DFT results

According to DFT-HSE06, Ba₂Pd₂TeSe in C2/m has a harmonic average of the effective mass of holes over crystal directions of 0.146 m₀ and an excess enthalpy over a mechanical mixture of P63/mmc BaPdTe and P63/mmc BaPdSe of 9.358 meV/atom.
According to rev-vdW-DF2, Cs₂BaZn₂Se₃S in Cm (remark: doubtful) has a harmonic average of the effective mass of holes over crystal directions of 0.713 m₀.
According to DFT-PBEsol, Cs3RbSe2 in P-4m2 has a harmonic average of the effective mass of holes over crystal directions of 1.855 m₀, a Hill shear modulus of 5.62 GPa, a Young's modulus (Voigt–Reuss–Hill average) of 14.88 GPa, an elastic stiffness c11 of 21.33 GPa and an elastic stiffness c12 of 11.93 GPa.
At the DFT (LDA) level, BaPdO3 in C2/m (remark: doubtful) shows a harmonic average of the effective mass of holes over crystal directions of 2.178 m₀.
At the DFT-PBEsol level, Pb4Zr3O10 in I4/mmm shows a harmonic average of the effective mass of holes over crystal directions of 0.579 m₀.
According to DFT-PBEsol, CuAl₃As₂Se₂ in P4̄m2 has a harmonic average of the effective mass of holes over crystal directions of 0.348 m₀, a Hill shear modulus of 33.45 GPa, a Young's modulus (Voigt–Reuss–Hill average) of 87.00 GPa, an elastic stiffness c11 of 128.0 GPa and an elastic stiffness c12 of 34.00 GPa.
According to MS2, FrRb₂Ag₃Sb₂ in R3̄m has a harmonic average of the effective mass of holes over crystal directions of 0.622 m₀.
According to MS-PBEl, ordered Ba₀.₅Sr₀.₅Si₂ in F4̄3m has a harmonic average of the effective mass of holes over crystal directions of 0.278 m₀.
At the AM05 level, Ca₂BiIO₆ in R3 (remark: doubtful: it relaxed to a cell whose proportions differ from the given one's by over 8%) shows a harmonic average of the effective mass of holes over crystal directions of 1.051 m₀, an elastic stiffness c11 of 66.03 GPa, an elastic stiffness c12 of 151.7 GPa, an elastic stiffness c13 of 59.26 GPa and an elastic stiffness c33 of 103.2 GPa.
At the TASK level, Ca₃ZnO₄ in I4/mmm (remark: doubtful) shows a harmonic average of the effective mass of holes over crystal directions of 1.460 m₀.
According to mBJ, YSc2InN4 in P4/mmm (remark: doubtful) has a harmonic average of the effective mass of holes over crystal directions of 0.619 m₀.
According to r2SCAN+SOC, Zn₂Ge₂P₃As in C2 has a harmonic average of the effective mass of holes over crystal directions of 0.201 m₀.